Computed values

compound; symmetry; system; theory; remark; result
hydrogen interstitial close to the amorphous Al2O3/amorphous In3GaZn2O8 interface; -; depth of 0.2 Å in amorphous Al2O3 from interface 2, 1 O neighbor(s) in charge state +1, 1 Ga neighbor(s) in charge state -1; HSE06; "one site in one model; one charge is only metastable; the H stays a proton, with its electrons on the stack's own atoms; this method missed its lab check; includes rebonding"; "vertical defect level above the valence band edge of amorphous In3GaZn2O8, charge state 0 to +1 1.28 eV; relaxation energy after the vertical transition from charge 0 to +1 3.17 eV; configuration coordinate displacement ΔQ for the +1/0 transition 10.4 amu^½ Å"
TaNiB; Cmcm; r2SCAN-relaxed structure, c < a < b; r²SCAN+SOC + Boltzmann transport with a constant mean free path; not checked against measurements; "orbital MR (B ⊥ I, Bλ = 100 T nm, three-axis average) 1.3 %; orbital MR (B ⊥ I, Bλ = 1000 T nm, three-axis average) 48 %; longitudinal orbital magnetoresistance Δρ/ρ at Bℓ = 100 T nm, averaged over three axes 0.40 %; longitudinal orbital magnetoresistance Δρ/ρ at Bℓ = 1000 T nm, averaged over three axes 11 %"
reaction CH2CCH* → CH2C* + CH* on Si/Ti-terminated C54-TiSi2(131) (axes a < b < c); -; -; optB88-vdW//rev-vdW-DF2; not checked against measurements; energy change of the surface reaction, each species adsorbed on its own -0.06 eV
AlHCl_ads → AlH_ads + Cl_ads on aluminum-terminated theta-phase CuAl2(001); -; -; RPBE//rev-vdW-DF2; this method puts whole depositions too far uphill; energy change of the surface reaction, each species adsorbed on its own 0.12 eV
bare Rh(111) surface; -; reacted Mo(CO)6 (split into C4MoO4 (on Rh) and 2 × CO (on Rh)), adsorbed at a surface density of 1.01 × 10¹⁴ per cm²; r²SCAN on r²SCAN+rVV10 geometries; other products may be lower; work function after adsorption 6.01 eV
a 3-layer stack of WS2 in AbA CaC AbA stacking; -; sites lettered from the bottom, anions in capitals; HSE06 on r²SCAN+rVV10 geometries; not checked against measurements; "Γ-point valence band edge referenced to the upper vacuum level -5.632 eV; VBM weight on layer 1 from the bottom 22 %; VBM weight on layer 2 from the bottom 55 %; VBM weight on layer 3 from the bottom 22 %; K-valley conduction band edge Ec relative to the vacuum level on the upper side -3.855 eV; wavefunction weight on layer 1 from the bottom at the conduction band edge Ec 0.00 %"
amorphous InGaZnO4 of low density (5.24 g/cm³); -; "O atom (bonded to 3 In; to 3 In and 1 Zn without the defect; 1.99 Å from the defect) at interstitial H (charge -1; as a hydroxyl; nearest metals Zn at 2.5 Å, Ga at 2.5 Å, In at 2.6 Å, In at 2.7 Å and Zn at 3.0 Å)"; r2SCAN; "not checked against measurements; a learned potential made the glass; metals trap two of the electrons, and in HSE06 such forms are almost never as stable as charge +1; includes a lasting rearrangement of the glass; without the cell's charged background, about 0.2 eV higher per unit of positive charge; with the core hole its sign may differ"; "initial-state O 1s core-level binding energy shift relative to the O average in the defect-free film -0.41 eV; initial-state O 1s core-level binding energy shift relative to the same atom in the defect-free structure -0.22 eV"
hcp titanium; -; indium–vacancy pair (Va_Ti–In_Ti), ground-state configuration along the migration path; RPBE; -; "local magnetic moment on the solute atom 0.0 μ_B; ΔM_tot (defective minus pristine cell) 0.0 μ_B"
amorphous Al2O3 with 7.2 OH/nm²; -; "MoOCl4 adsorbed on a full inhibitor layer of acetic acid (bound by AcOH + OH* → C2H3O2* + H2O; 5.4 per nm²), less one molecule per cell,, slab cell with a surface area of 1.11 nm²"; transition-state theory on HSE06-D3(BJ)//r²SCAN+rVV10; "not checked against measurements; one patch of a glass that a learned potential made; the reference layer relaxed to a lower form; the slab has a lower form; with estimated vibrations"; "kB T² d ln k_des/dT for molecular desorption at 400 °C 1.03 eV; log10 of the rate constant for non-dissociative desorption in s⁻¹ at 250 °C 6.7; log10 of the rate constant for non-dissociative desorption in s⁻¹ at 400 °C 9.0; log10 of the rate constant for non-dissociative desorption in s⁻¹ at 550 °C 10.4"
aqueous-phase Si-Si bond-breaking reaction of HF2⁻ with Si(OSiH3)2(SiH3)-SiH3 (a model compound for silicon underneath its native oxide layer); -; 1 M etchant, 3 more waters treated explicitly, associative channel; ωB97M-V/SMD//B3LYP-D4; this method missed its lab check; electronic energy of the product complex relative to the isolated reactants -192.0 kJ mol⁻¹
β-Si3N4(0001) with 6.0 Cl and 6.0 NH per nm²; -; reaction Cl* + BuSH → SBu* + HCl (BuSH = butanethiol), 1.50 nm² cell; ωB97M-V//r²SCAN+rVV10; r2SCAN+rVV10 missed its lab check on barriers; "barrier height measured from the adsorbed state 2.07 eV; ETS − E(separated reactants) 1.65 eV"
Cu2O(100) model of the Cu native oxide, with 5.6 bridging OH sites per nm²; -; reaction O-H* + HfCp(OMe)3 → O-Hf(OMe)3* + CpH (HfCp(OMe)3 = (cyclopentadienyl)trimethoxohafnium), at a gas pressure of 10 Pa, in a 1.43 nm² simulation cell; transition-state theory on optB88-vdW//r²SCAN+rVV10; "r2SCAN+rVV10 missed its lab check on sticking probabilities; with estimated vibrations"; base-10 logarithm of the unimolecular rate constant from the adsorbed state in s⁻¹ at 250 °C 6.6
Ga vacancy (V_Ga) near the interface of an a-Al2O3 film on a-InGa3Zn2O8; -; z = 2.2 Å into amorphous InGa3Zn2O8, with z = 0 at interface 1; HISS; "one site in one model; a metastable level in HSE06; the defect moves or rebonds away from this site; the same calculation in HSE06 missed its lab check"; -2/-3 CTL referenced to the VBM of amorphous InGa3Zn2O8 2.06 eV
aqueous-phase reaction between H3PO4 and SiF2(OH)2 giving SiF2(OH)(OP(O)(OH)2) and H2O; -; 1 M in pure H2O, no dissociation, no explicit solvent waters; LC-ωPBE-D3(BJ)/SMD//B3LYP-D4; checked against only a few measurements; ΔG of reaction (25 °C) 19.9 kJ mol⁻¹
gas-phase dissociative ionization e⁻ + SiCl3(acac) → SiCl3⁺ + acac + 2 e⁻; -; acac: acetylacetonato; r²SCAN-D4//ωB97X-D3(BJ); not checked against measurements; thermochemical threshold at 0 K 11.91 eV
Cl adsorbed on clean Pt(110), coverage 13.8 nm⁻²; -; reaction 1/2 Cl2(g) → Cl(surface), A = 0.87 nm² per surface cell; r²SCAN+rVV10; "this method missed its lab check; a rebuilt layer, which a real surface needn't reach; its electronic state is in doubt; r2SCAN+rVV10's magnetism here may be an artefact"; "coverage-averaged reaction energy, 0 → this coverage -1.42 eV; ΔEr averaged over the coverage interval starting at 9.2 nm⁻² and ending at this coverage -0.79 eV"